Simulation summary

compound  symmetry  system  functional  result
InGaAs2  Fd-3m  -  DFT-PBEsol  DOS within ~0.4 eV of E_F 0.540 states/eV per atom; energy relative to the ordered P4/mmm structure -31.56 meV atom⁻¹
CaNi₂Sb₂O₄Se₂  I4/mmm, #139  -  rev-vdW-DF2  DOS within ~0.4 eV of E_F 0.509 states/eV per atom
ordered Ru₃Al₂Si₀.₅Ge₀.₅  C2/m, #12  +1% [100] uniaxial strain  WC  DOS within ~0.4 eV of E_F 0.573 states/eV per atom
LaZn₂Si₂N  P4/mmm, #123  -  DFT-PBEsol  DOS within ~0.4 eV of E_F 0.422 states/eV per atom